Compound	Symmetry	Method	Bulk modulus [GPa]	lab value
SnS2	I-42d	PBE+D3(BJ)	20	SnS2 (berndtite, P-3m1): bulk modulus 29 GPa (single crystal, isothermal, linear P-V fit to 5 GPa, static compression)